First-principles data

Q: What does DFT (r2SCAN) give for the (120) face of kappa-aluminum(III) oxide?
A: The surface energy per unit area is 1.9 J m-2.
As measured, Al2O3 (phase not stated) has a mean surface energy of 0.9 J/m².

Task: estimate the hybrid DFT (HSE06) result for Ca3Hf2O7 [Cmc21, No. 36].
Answer: calculated VBM–CBM gap 6.2 eV

Q: What does Boltzmann equation in r2SCAN, with As's mass set to 35.6 give for aluminium arsenide (temperature: 300, mass of: As, mass: 35.6)?
A: The wave-like tunneling fraction of the lattice thermal conductivity at 300 K from the Boltzmann transport equation in r2SCAN with the mass of one element altered is 0.40 %, the Γ_4ph/Γ_total of heat-carrying phonons at 300 K (r2SCAN, BTE, mass of one element changed) is 9.2 %, the phonon mean free path at 50% cumulative lattice thermal conductivity at 300 K (BTE, r2SCAN, one element's mass changed) is 329.9 nm, the r2SCAN phonon thermal conductivity in the a direction at 300 K from Boltzmann transport theory with one element's mass artificially altered is 92.10 W/(m·K), the phonon thermal conductivity along the b axis at T = 300 K from r²SCAN Boltzmann transport calculations with the mass of one atomic species modified is 92.10 W/(m·K) and the r²SCAN Boltzmann transport lattice thermal conductivity κ_lat along c at 300 K with an artificial mass for one element is 92.10 W/(m·K).

Task: estimate the Boltzmann equation in r2SCAN+rVV10, with Se's mass set to 127.6 result for Bi2Se3 [R-3m] (temperature: 300, mass of: Se, mass: 127.6).
Answer: orientation-averaged phonon thermal conductivity at 300 K from the Boltzmann transport equation using r²SCAN and a modified mass for one element 1.90 W/(m·K), maximum directional κL at 300 K from the r2SCAN phonon Boltzmann transport equation with one element's mass modified 2.51 W/(m·K), lattice thermal conductivity along the least conductive direction at 300 K (BTE, r2SCAN, one element's atomic mass modified) 0.69 W/(m·K), lattice thermal conductivity anisotropy κ_max/κ_min at 300 K with one element's mass changed (BTE, r2SCAN) 3.64, direction-averaged κL at 300 K without isotope scattering (r2SCAN phonon BTE, modified atomic mass for one element) 1.91 W/(m·K) and mean fractional linewidth ⟨Γ/ω⟩ at T = 300 K from the phonon BTE (r2SCAN, one element assigned a different mass) 2.70 %